Computed values

With PBEsol on HSE06 geometries, we obtain for Sc_Hf in monoclinic hafnium oxide (charge +1, spin 1, about C1 symmetry, nucleus: O with 3 Hf at 2.04 to 2.14 Å, 2.71 Å from the atom with the most spin) (remark: a lower, rearranged state exists) an isotropic ¹⁷O HFCC of -2.28 MHz, an anisotropic part b of the ¹⁷O hyperfine interaction (A∥ = a_iso + 2b) of -4.55 MHz, a ¹⁷O quadrupole coupling constant of 0.72 MHz and an atomic spin population (Voronoi partitioning) of 0.059 electrons.